Simulation summary

* Ga2Al4AsBi5 in No. 156: M08-SO calculated bandgap energy 1.4 eV